DFT results

amorphous SiO<sub>2</sub> with 4.1×10¹⁴ OH/cm², reaction O-[C5H10F3Si]* + Ru(EtCp)2 → O-Ru(EtCp)* + [C5H10F3Si]EtCp (Ru(EtCp)2 = bis(ethylcyclopentadienyl)ruthenium) at a full inhibitor layer of (dimethylamino)dimethyl(3,3,3-trifluoropropyl)silane (bound by SiMe2(C2H4CF3)(NMe2) + H* → SiC5H10F3* + C2H7N; 2.1 per nm²), less one molecule per cell,, 1.45 nm² cell by r2SCAN+rVV10 (remark: not checked against measurements; one patch of a glass that a learned potential made; the slab has a lower form) => reaction energy (from the separated reactants to the adsorbed products) 2.00 eV
amorphous HfO2 with 6.7 OH per nm², reaction O-[C6H12BO2]* + Hf(NMe2)4 → O-Hf(NMe2)3* + [C6H12BO2]NMe2 (Hf(NMe2)4 = tetrakis(dimethylamido)hafnium) at a full inhibitor layer of pinacolborane (bound by HBpin + H* → BC6H12O2* + H2; 3.3 per nm²), less one molecule per cell,, 1.19 nm² cell by rev-vdW-DF2//r2SCAN+rVV10 (remark: not checked against measurements; one patch of a glass that a learned potential made) => reaction energy (from the separated reactants to the adsorbed products) 0.53 eV, reaction energy (from the separated reactants to the separated products) 0.09 eV
bare TiN(100), reaction 2 C2H5S* → C4H10S* + S* at a full inhibitor layer of ethanethiol (bound by EtSH → C2H5S* + ½ H2; 5.0 per nm²), 1.78 nm² cell by optB88-vdW//r2SCAN+rVV10 (remark: r2SCAN+rVV10 missed its lab check on layers' densities and losses; other bonds change too; the products may lie far above their lowest places) => reaction energy (to the adsorbed products) 0.15 eV
bare Cu(100), reaction [C4H9S]* + MoCl5 → Cl* + [C4H9S]MoCl4 at a full inhibitor layer of butanethiol (bound by BuSH → C4H9S* + ½ H2; 5.9 per nm²), 1.01 nm² cell by rev-vdW-DF2//r2SCAN+rVV10 (remark: not checked against measurements; includes a rearrangement of the surface; other bonds change too) => reaction energy (from the separated reactants to the adsorbed products) -0.24 eV
bare W(110) surface, reaction [C6H6N]* + Si(OH)(OtBu)3 → OH* + [C6H6N]Si(OtBu)3* (Si(OH)(OtBu)3 = tris(tert-butoxy)(hydroxy)silane) at a full inhibitor layer of aniline (bound by aniline → C6H6N* + ½ H2; 2.7 per nm²), 1.48 nm² cell by rev-vdW-DF2//r2SCAN+rVV10 (remark: not checked against measurements) => reaction energy (from the separated reactants to the adsorbed products) -0.44 eV
bare Ru(0001) surface, reaction RuO4 → RuO3* + O* at a full inhibitor layer of 1-octanethiol (bound by OctSH → C8H17S* + ½ H2; 5.7 per nm²), 1.57 nm² cell by r2SCAN+rVV10 (remark: not checked against measurements; other bonds change too; the inhibitors move aside, over an unknown barrier) => reaction energy (from the separated reactants to the adsorbed products) -3.28 eV